r²SCAN run on amorphous InGaZnO4 of low density (4.75 g/cm³), Zn atom (neighbours O at 1.89, 2.02 and 2.11 Å; H at 1.75 Å; nearest metal Ga at 2.82 Å; 1.71 Å from the defect) at an O vacancy holding one H (charge 0; as H on metal; the missing O was bonded to 1 In, 1 Ga and 1 Zn; nearest metals Zn at 1.7 Å, Ga at 1.9 Å, In at 2.8 Å, Ga at 3.2 Å and Zn at 3.7 Å) (remark: a learned potential made the glass; it may ionize in a larger cell; this form is never the stable one in HSE06) finished: s contribution to the local spin moment in the PAW sphere = 0.016 electrons, p spin population ρ_p inside the atom's PAW sphere = 0.014 electrons, d spin density integrated over the atom's PAW sphere = 0.005 electrons
LAK on r2SCAN geometries run on a-In–Ga–Zn–O with cation ratio In:Ga:Zn = 1:1:2, In atom (neighbours O at 2.01, 2.10, 2.21, 2.23 and 2.28 Å; nearest metal Zn at 3.01 Å; 2.24 Å from the defect) at an O vacancy (charge +1; the missing O was bonded to 1 In, 1 Ga and 2 Zn; nearest metals Zn at 1.9 Å, Zn at 1.9 Å, In at 2.2 Å, Ga at 2.9 Å and Ga at 3.6 Å) (remark: a learned potential made the glass; it may ionize in a larger cell; this form is never the stable one in HSE06) finished: s contribution to the local spin moment in the PAW sphere = 0.004 electrons, p spin population ρ_p inside the atom's PAW sphere = 0.009 electrons, d spin density integrated over the atom's PAW sphere = 0.009 electrons
HSE06 on r2SCAN geometries run on amorphous indium-zinc oxide (1:3 In:Zn), Zn atom (neighbours O at 1.93, 1.93, 2.00 and 2.00 Å; nearest metal Zn at 2.82 Å; 2.71 Å from the defect) at an O vacancy holding two H (charge +1; as two H on metals; the missing O was bonded to 4 Zn; nearest metals Zn at 1.7 Å, Zn at 2.0 Å, Zn at 2.5 Å, Zn at 3.2 Å and Zn at 3.5 Å) (remark: a learned potential made the glass; the structure isn't a minimum in HSE06; this form is never the stable one in HSE06) finished: s contribution to the local spin moment in the PAW sphere = -0.002 electrons, p spin population ρ_p inside the atom's PAW sphere = -0.003 electrons, d spin density integrated over the atom's PAW sphere = 0.003 electrons
LAK on r2SCAN geometries run on a-In–Ga–Zn–O with cation ratio In:Ga:Zn = 2:1:3, Zn atom (neighbours O at 1.88, 1.93 and 1.99 Å; H at 1.61 Å; nearest metal In at 2.94 Å; 1.61 Å from the defect) at interstitial H (charge 0; as H on metal; nearest metals Zn at 1.6 Å, Zn at 1.7 Å, Zn at 1.9 Å, Zn at 3.2 Å and Zn at 3.2 Å) (remark: a learned potential made the glass; the structure isn't a minimum in HSE06; this form is never the stable one in HSE06) finished: s contribution to the local spin moment in the PAW sphere = 0.007 electrons, p spin population ρ_p inside the atom's PAW sphere = 0.027 electrons, d spin density integrated over the atom's PAW sphere = 0.045 electrons
HSE06 on r2SCAN geometries run on a-In–Ga–Zn–O with cation ratio In:Ga:Zn = 5:1:6, In atom (neighbours O at 2.01, 2.09, 2.12 and 2.18 Å; nearest metal Zn at 2.92 Å; 2.03 Å from the defect) at an O vacancy (charge +1; the missing O was bonded to 2 In, 1 Ga and 1 Zn; nearest metals Ga at 1.8 Å, In at 2.0 Å, Zn at 2.4 Å, In at 2.7 Å and In at 3.6 Å) (remark: a learned potential made the glass; this form is never the stable one in HSE06) finished: s contribution to the local spin moment in the PAW sphere = 0.028 electrons, p spin population ρ_p inside the atom's PAW sphere = 0.030 electrons, d spin density integrated over the atom's PAW sphere = 0.018 electrons
r²SCAN run on amorphous Ga2O3, H atom (neighbours Ga at 1.65 Å (which has 4 O), Ga at 1.70 Å (4 O); nearest O at 2.35 and 2.46 Å) at an O vacancy holding one H (charge 0; as H on metal; the missing O was bonded to 3 Ga; nearest metals Ga at 1.7 Å, Ga at 1.8 Å, Ga at 2.4 Å, Ga at 3.0 Å and Ga at 3.2 Å) (remark: a learned potential made the glass; this form is never the stable one in HSE06) finished: s contribution to the local spin moment in the PAW sphere = 0.000 electrons
HSE06 on r2SCAN geometries run on a-In–Ga–Zn–O with cation ratio In:Ga:Zn = 1:3:2, O atom (neighbours Ga at 1.82 Å (which has 3 O), Ga at 1.83 Å (4 O); 2.67 Å from the defect) at an O vacancy (charge +1; the missing O was bonded to 2 Ga and 1 Zn; nearest metals Ga at 1.6 Å, Ga at 1.9 Å, Zn at 2.1 Å, Zn at 3.8 Å and Ga at 3.8 Å) (remark: a learned potential made the glass; this form is never the stable one in HSE06) finished: s contribution to the local spin moment in the PAW sphere = 0.006 electrons, p spin population ρ_p inside the atom's PAW sphere = 0.074 electrons
LAK on r2SCAN geometries run on amorphous gallium-zinc oxide (1:1 Ga:Zn), O atom (neighbours Ga at 1.90 Å (which has 3 O), Zn at 1.99 Å (4 O), Zn at 2.04 Å (4 O), Zn at 2.13 Å (4 O); 3.44 Å from the defect) at an O vacancy (charge +1; the missing O was bonded to 1 Ga and 3 Zn; nearest metals Ga at 1.9 Å, Zn at 2.5 Å, Zn at 2.6 Å, Zn at 2.7 Å and Ga at 3.6 Å) (remark: a learned potential made the glass; this form is never the stable one in HSE06) finished: s contribution to the local spin moment in the PAW sphere = 0.008 electrons, p spin population ρ_p inside the atom's PAW sphere = 0.067 electrons
HSE06 on r2SCAN geometries run on a-In–Ga–Zn–O with cation ratio In:Ga:Zn = 1:3:6, O atom (neighbours Ga at 1.84 Å (which has 4 O), Ga at 1.84 Å (4 O), Zn at 1.96 Å (3 O); 3.66 Å from the defect) at an O vacancy holding one H (charge 0; as H on metal; the missing O was bonded to 4 Zn; nearest metals Zn at 2.0 Å, Zn at 2.0 Å, Zn at 2.0 Å, Zn at 2.2 Å and Zn at 3.2 Å) (remark: a learned potential made the glass; it may ionize in a larger cell; this form is never the stable one in HSE06) finished: s contribution to the local spin moment in the PAW sphere = 0.005 electrons, p spin population ρ_p inside the atom's PAW sphere = 0.031 electrons
HSE06 on r2SCAN geometries run on amorphous gallium-zinc oxide (2:1 Ga:Zn), H atom (neighbours Ga at 1.63 Å (which has 4 O), Zn at 1.66 Å (3 O); nearest O at 2.55 and 2.62 Å) at an O vacancy holding one H (charge 0; as H on metal; the missing O was bonded to 2 Ga and 1 Zn; nearest metals Zn at 1.8 Å, Ga at 1.8 Å, Ga at 2.4 Å, Ga at 3.0 Å and Ga at 3.3 Å) (remark: a learned potential made the glass; this form is never the stable one in HSE06) finished: s contribution to the local spin moment in the PAW sphere = 0.001 electrons
HSE06 on r2SCAN geometries run on amorphous indium-zinc oxide (1:2 In:Zn), O atom (neighbours Zn at 2.00 Å (which has 4 O), Zn at 2.10 Å (4 O), In at 2.13 Å (5 O), In at 2.24 Å (6 O); 2.61 Å from the defect) at interstitial H (charge 0; as H on metal; nearest metals Zn at 1.7 Å, Zn at 1.8 Å, Zn at 2.5 Å, Zn at 3.1 Å and In at 3.3 Å) (remark: a learned potential made the glass; the structure isn't a minimum in HSE06; this form is never the stable one in HSE06) finished: s contribution to the local spin moment in the PAW sphere = 0.002 electrons, p spin population ρ_p inside the atom's PAW sphere = 0.078 electrons
HSE06 on r2SCAN geometries run on amorphous gallium-zinc oxide (5:1 Ga:Zn), Ga atom (neighbours O at 1.82, 1.91 and 1.96 Å; nearest metal Ga at 3.10 Å; 2.02 Å from the defect) with the most spin in its sphere at an O vacancy holding one H (charge 0; as H on metal; the missing O was bonded to 3 Ga; nearest metals Ga at 1.8 Å, Ga at 2.0 Å, Ga at 2.1 Å, Ga at 3.2 Å and Ga at 3.4 Å) (remark: a learned potential made the glass; it may ionize in a larger cell; this form is never the stable one in HSE06) finished: s contribution to the local spin moment in the PAW sphere = 0.239 electrons, p spin population ρ_p inside the atom's PAW sphere = 0.117 electrons, d spin density integrated over the atom's PAW sphere = -0.001 electrons
LAK on r2SCAN geometries run on amorphous In-Ga-Zn oxide (In:Ga:Zn = 1:1:4), O atom (neighbours Ga at 1.83 Å (which has 3 O), Zn at 1.94 Å (4 O), Zn at 1.99 Å (4 O), In at 2.53 Å (5 O); 2.96 Å from the defect) at an O vacancy (charge +1; the missing O was bonded to 1 Ga and 2 Zn; nearest metals Ga at 1.7 Å, Zn at 1.9 Å, Zn at 2.8 Å, Ga at 3.3 Å and Zn at 3.4 Å) (remark: a learned potential made the glass; this form is never the stable one in HSE06) finished: s contribution to the local spin moment in the PAW sphere = 0.003 electrons, p spin population ρ_p inside the atom's PAW sphere = 0.061 electrons
LAK on r2SCAN geometries run on amorphous In-Ga-Zn oxide (In:Ga:Zn = 4:2:3), In atom (neighbours O at 2.06, 2.07, 2.23 and 2.26 Å; nearest metal In at 2.89 Å; 2.14 Å from the defect) with the most spin in its sphere at an O vacancy (charge +1; the missing O was bonded to 3 In; nearest metals In at 2.1 Å, In at 2.1 Å, In at 2.5 Å, Zn at 2.9 Å and In at 3.3 Å) (remark: a learned potential made the glass; it may ionize in a larger cell; this form is never the stable one in HSE06) finished: s contribution to the local spin moment in the PAW sphere = 0.061 electrons, p spin population ρ_p inside the atom's PAW sphere = 0.027 electrons, d spin density integrated over the atom's PAW sphere = 0.012 electrons